First-principles data

compound & system & method & remark & result \\
\hline
GaN(0001) slab in which three of every four top gallium atoms carry OH and the fourth carries H$_{2}$O & reaction O-H* + MoO2Cl2 → O-MoO2Cl* + HCl, 1.05 nm² supercell & r²SCAN+rVV10 & this method missed its lab check on barriers; a lower path may exist; includes a rearrangement of the surface; other bonds change too; the polar slab has an unscreened field; the slab has a lower form & activation energy E$_{a}$ referenced to the adsorbed state 1.11 eV \\
H/Ru(0001) (θ = 1 ML, fcc hollows) & reaction Hf(NMe2)4 → C8H23HfN4* + H* (by C-H scission; Hf(NMe2)4 = tetrakis(dimethylamido)hafnium), 1.01 nm² supercell & r²SCAN+rVV10 & this method missed its lab check on barriers; from a constrained structure, not a true saddle & activation energy E$_{a}$ referenced to the adsorbed state 1.19 eV; E$_{TS}$ − E(separated reactants) 0.02 eV \\